| Crystal | Symmetry | System | Theory | C$_Q$(⁶⁹Ga) [MHz] | net unpaired spin inside the atomic Voronoi polyhedron [electrons] |
|---|---|---|---|---|---|
| wurtzite GaN | P63mc | Mg on Ga's site next to Mg on Ga's site, charge -1, spin 1/2, about Cs symmetry, nucleus: Ga with 4 N at 1.93 to 1.96 Å, 4.96 Å from the atom with the most spin, mean of 2 alike | PBEsol on HSE06 geometries | -6.27 | 0.002 |